Simulation summary

We ran r2SCAN+rVV10 shifted to the HSE06 gap on monoclinic C4H3AgN2O (P2_1/c, no. 14) and found that its refractive index at long wavelengths is 1.95, its electronic permittivity is 3.79, its refractive index at 589 nm is 2.01, its birefringence at long wavelengths is 0.392, its birefringence at 589 nm is 0.437 and its Abbe number is 21. When rhombohedral NaPbF3 (R3c, no. 161) is calculated with r2SCAN shifted to the HSE06 gap, the refractive index at long wavelengths is 1.66, the electronic permittivity is 2.77, the refractive index at 589 nm is 1.69, the birefringence at long wavelengths is 0.005, the birefringence at 589 nm is 0.005 and the Abbe number is 35. When monoclinic RbNa2PtF8 (P2/m, no. 10) is calculated with r2SCAN shifted to the HSE06 gap, the refractive index at long wavelengths is 1.50, the electronic permittivity is 2.25, the refractive index at 589 nm is 1.53, the birefringence at long wavelengths is 0.115, the birefringence at 589 nm is 0.133 and the onset of direct absorption at 1 per μm is 2.55 eV. When monoclinic NaGa2PaCl8 (P2/m, no. 10) is calculated with r2SCAN+rVV10 shifted to the HSE06 gap, the refractive index at long wavelengths is 1.93, the electronic permittivity is 3.74, the refractive index at 589 nm is 2.31, the birefringence at long wavelengths is 0.095, the birefringence at 589 nm is 0.411 and the onset of direct absorption at 1 per μm is 2.11 eV. We ran r2SCAN+rVV10 shifted to the HSE06 gap on monoclinic C5H9NO (P2_1/c, no. 14) and found that its refractive index at long wavelengths is 1.63, its electronic permittivity is 2.65, its refractive index at 589 nm is 1.64, its birefringence at long wavelengths is 0.169, its birefringence at 589 nm is 0.183 and its Abbe number is 55. We ran r2SCAN+U shifted to the HSE06 gap on trigonal K4MnMo4O15 (P-3, no. 147) and found that its refractive index at long wavelengths is 1.91, its electronic permittivity is 3.65, its refractive index at 589 nm is 1.96, its birefringence at long wavelengths is 0.042, its birefringence at 589 nm is 0.054 and its Abbe number is 26. We ran r2SCAN shifted to the HSE06 gap + SOC on orthorhombic Ag2PbGeS4 (Ama2, no. 40) and found that its refractive index at long wavelengths is 2.77, its electronic permittivity is 7.67, its refractive index at 589 nm is 3.17, its birefringence at long wavelengths is 0.066, its birefringence at 589 nm is 0.156 and its onset of direct absorption at 1 per μm is 2.00 eV. We ran r2SCAN shifted to the HSE06 gap on Aurivillius-phase barium bismuth tantalate (I4/mmm, no. 139) and found that its refractive index at long wavelengths is 2.26, its electronic permittivity is 5.12, its refractive index at 589 nm is 2.33, its birefringence at long wavelengths is 0.050, its birefringence at 589 nm is 0.055 and its Abbe number is 25. When rhombohedral Tl2BiInBr6 (R3, no. 146) is calculated with r2SCAN+rVV10 shifted to the HSE06 gap, the refractive index at long wavelengths is 2.31, the electronic permittivity is 5.32, the refractive index at 589 nm is 2.53, the birefringence at long wavelengths is 0.070, the birefringence at 589 nm is 0.076 and the onset of direct absorption at 1 per μm is 2.67 eV. When trigonal cesium nonachlorodibismuthate (P-3m1, no. 164) is calculated with r2SCAN shifted to the HSE06 gap + SOC, the refractive index at long wavelengths is 1.95, the electronic permittivity is 3.80, the refractive index at 589 nm is 2.06, the birefringence at long wavelengths is 0.001, the birefringence at 589 nm is 0.004 and the Abbe number is 8.7. We ran r2SCAN+rVV10 shifted to the HSE06 gap on monoclinic K3PaCl7 (Cm, no. 8) and found that its refractive index at long wavelengths is 1.62, its electronic permittivity is 2.62, its refractive index at 589 nm is 1.64, its birefringence at long wavelengths is 0.022, its birefringence at 589 nm is 0.026 and its Abbe number is 46. When rhombohedral Li2BiPuO6 (R-3, no. 148) is calculated with r2SCAN shifted to the HSE06 gap, the refractive index at long wavelengths is 2.58, the electronic permittivity is 6.64, the refractive index at 589 nm is 3.36, the birefringence at long wavelengths is 0.096, the birefringence at 589 nm is 0.630 and the onset of direct absorption at 1 per μm is 2.11 eV. We ran r2SCAN shifted to the HSE06 gap on trigonal Cs2PdIrO6 (P-3m1, no. 164) and found that its refractive index at long wavelengths is 2.28, its electronic permittivity is 5.20, its refractive index at 589 nm is 2.79, its birefringence at long wavelengths is 0.607, its birefringence at 589 nm is 1.245 and its onset of direct absorption at 1 per μm is 2.18 eV. When wadeite (K2ZrSi3O9) is calculated with r2SCAN shifted to the HSE06 gap, the refractive index at long wavelengths is 1.63, the electronic permittivity is 2.65, the refractive index at 589 nm is 1.64, the birefringence at long wavelengths is 0.025, the birefringence at 589 nm is 0.027 and the Abbe number is 59. Measurements on it find a refractive index of 1.658 (wadeite, single crystal, at 589 nm, along c, natural mineral, minor Ti and Na). Measurements on K2ZrSi3O9 (wadeite, P-6) find a size of the birefringence of 0.03 (at 589 nm). When Ba2Bi2Si4O13 (C2/c) is calculated with r2SCAN shifted to the HSE06 gap + SOC, the refractive index at long wavelengths is 1.87, the electronic permittivity is 3.49, the refractive index at 589 nm is 1.91, the birefringence at long wavelengths is 0.046, the birefringence at 589 nm is 0.052 and the Abbe number is 31. We ran r2SCAN+rVV10 shifted to the HSE06 gap on Rb2BaCaCl6 (P21/c) and found that its refractive index at long wavelengths is 1.62, its electronic permittivity is 2.61, its refractive index at 589 nm is 1.64, its birefringence at long wavelengths is 0.004, its birefringence at 589 nm is 0.004 and its Abbe number is 47. We ran r2SCAN shifted to the HSE06 gap on orthorhombic CaLaCuSe2S (Cmcm, no. 63) and found that its refractive index at long wavelengths is 2.60, its electronic permittivity is 6.74, its refractive index at 589 nm is 2.85, its birefringence at long wavelengths is 0.054, its birefringence at 589 nm is 0.015 and its onset of direct absorption at 1 per μm is 2.41 eV. When BiTeCl (P63mc) is calculated with r2SCAN shifted to the HSE06 gap + SOC, the refractive index at long wavelengths is 3.26, the electronic permittivity is 10.6, the refractive index at 589 nm is 3.54, the birefringence at long wavelengths is 0.626, the birefringence at 589 nm is 0.541 and the onset of direct absorption at 1 per μm is 0.97 eV. We ran r2SCAN+rVV10 shifted to the HSE06 gap on Li(NH3)At (P21) and found that its refractive index at long wavelengths is 1.79, its electronic permittivity is 3.21, its refractive index at 589 nm is 1.84, its birefringence at long wavelengths is 0.047, its birefringence at 589 nm is 0.053 and its Abbe number is 23. When tetragonal BaSr3Ti4O12 (P4/mmm, no. 123) is calculated with r2SCAN shifted to the HSE06 gap, the refractive index at long wavelengths is 2.25, the electronic permittivity is 5.04, the refractive index at 589 nm is 2.34, the birefringence at long wavelengths is 0.001, the birefringence at 589 nm is 0.002 and the Abbe number is 18. We ran r2SCAN shifted to the HSE06 gap on tetragonal KInCl2F2 (P4/mmm, no. 123) and found that its refractive index at long wavelengths is 1.57, its electronic permittivity is 2.46, its refractive index at 589 nm is 1.59, its birefringence at long wavelengths is 0.106, its birefringence at 589 nm is 0.117 and its Abbe number is 45. We ran r2SCAN shifted to the HSE06 gap on monoclinic Ga3SiCN3 (Pm, no. 6) and found that its refractive index at long wavelengths is 2.28, its electronic permittivity is 5.18, its refractive index at 589 nm is 2.34, its birefringence at long wavelengths is 0.037, its birefringence at 589 nm is 0.042 and its Abbe number is 30. When rhombohedral SrIn2SnBr6 (R3, no. 146) is calculated with r2SCAN+rVV10 shifted to the HSE06 gap, the refractive index at long wavelengths is 2.09, the electronic permittivity is 4.36, the refractive index at 589 nm is 2.20, the birefringence at long wavelengths is 0.050, the birefringence at 589 nm is 0.052 and the Abbe number is 13. We ran r2SCAN shifted to the HSE06 gap on monoclinic AcZnSbO5 (C2/c, no. 15) and found that its refractive index at long wavelengths is 1.91, its electronic permittivity is 3.66, its refractive index at 589 nm is 1.95, its birefringence at long wavelengths is 0.055, its birefringence at 589 nm is 0.058 and its Abbe number is 38.